Ti2Ir6B (Fm-3m), Sc substituting for Ti, 1 in 8 by r2SCAN meta-GGA -> energy of substitution -0.61 eV
SnGeTe3 (Ima2), (010) slab, film thickness 6.3 Å by HSE06 hybrid DFT (remark: doubtful: it includes the strain energy of another functional's geometry) -> surface energy per unit area 0.00 J m⁻²
NbMoWPt2Si6 (Cm) by r2SCAN meta-GGA -> enthalpy of formation -0.28 eV atom⁻¹
YAu8Al2 (C2/m) by BLYP -> density of electronic states g(E) within roughly 0.4 eV on either side of the Fermi level 0.286 states/eV per atom
KIrS2, (11-20)-oriented film, ≈11-Å-thick layer with the outermost K substituted by Cs, indices in the ordered crystal's lattice basis by sX-LDA -> electron affinity χ 2.28 eV
ZrTi6Sn4 (C2/m), Sb substituting for Sn (12-fold site), 1 in 12 by HSE06 hybrid DFT -> density of electronic states g(E) within roughly 0.4 eV on either side of the Fermi level 0.696 states/eV per atom
CaPd3Al2 (P6/mmm) by DFT-LDA -> volume per atom 17.0 Å3/atom
Ti5MnRh4 (P4/mmm), (110) slab, film thickness 6.3 Å by r2SCAN meta-GGA (remark: doubtful) -> surface energy per unit area 1.94 J m⁻²
Ti2Mo (I4/mmm), (001) surface, 18.9 Å film by DFT-LDA -> electron work function 3.68 eV
Ag3CuCo2Sn2 (R-3m), neutral V_Co, 32-atom supercell by HSE06 hybrid DFT (remark: doubtful) -> total spin moment per cell 13.1 μB
CaY2Au2CuIn3 (Cm), Li_Au, 1-in-6 replacement by SOGGA11 -> density of electronic states g(E) within roughly 0.4 eV on either side of the Fermi level 0.496 states/eV per atom
Cd4Zn2S5Te (P3m1), neutral Cd_Zn (next to 4 S), relative to the pure elements, supercell of 36 atoms by PET-OMat-S (machine-learned potential) -> defect formation enthalpy ΔHf 0.02 eV
KGdS2 (R-3m), (11-20) slab, film thickness 4.0 Å by HISS -> magnetic moment per atom 1.75 μB per atom
YAuSi (P63mc) by r²SCAN+D3(BJ) -> density of electronic states g(E) within roughly 0.4 eV on either side of the Fermi level 0.381 states/eV per atom
Ta2CrRu (Fm-3m), neutral Ru_Ta, relative to the pure elements, supercell of 32 atoms by MS-PBEl (remark: doubtful: it includes the strain energy of another functional's geometry) -> defect formation enthalpy ΔHf 1.77 eV
Bi2Sb4SeTe8 (Cm), nanosheet, layer count 1 by r²SCAN+D3(BJ) -> energy of cleavage 0.31 J m⁻²
Ga8As3Sb5 (Amm2) by r2SCAN meta-GGA -> calculated widest band gap in the vicinity of the Fermi level 0.318 eV, calculated electronic gap between occupied and empty levels 0.318 eV
Ca4Po3Te (Pm-3m) by PET-MAD-S 1.6 (machine-learned potential) -> volume per atom 34.1 Å3/atom
WMoSTe3 (Cm), I_Te (site 1 of 3), 1-in-12 replacement by GAM (remark: doubtful) -> total spin moment per cell 0.111 μB, maximum site-projected spin moment 0.104 μB
CaZnIn (P31m) by r2SCAN meta-GGA -> density of electronic states g(E) within roughly 0.4 eV on either side of the Fermi level 0.535 states/eV per atom
thortveitite-type Sc2Ge2O7, Re_Ge, 1-in-6 replacement by rev-vdW-DF2 (remark: doubtful: it includes the strain energy of another functional's geometry) -> energy of substitution 3.44 eV
MnFe2CoPt2 (P4mm), (110) slab, film thickness 7.4 Å by DFT (PBEsol) -> electron work function 4.97 eV
PtPdTeSe3 (Pc), neutral Pd_i, 24-atom supercell by DFT (PBEsol) -> density of electronic states g(E) within roughly 0.4 eV on either side of the Fermi level 0.382 states/eV per atom
NaTiS2, (11-20)-oriented film, around 10 angstroms thick, outermost sodium swapped out for silver by r2SCAN meta-GGA -> density of electronic states g(E) within roughly 0.2 eV on either side of the Fermi level 0.504 states/eV per atom